Simulation summary

When gaseous WS (name: tungsten monosulfide) is calculated with ωB97M-V//ωB97X-D3(BJ) (remark: a ground state's spin is unsure), the W 6s character of the orbital vacated on vertical ionization is 76 %, the W 5d character of the orbital vacated on vertical ionization is 20 % and the root-mean-square radius of the orbital emptied on vertical ionisation is 1.8 angstrom.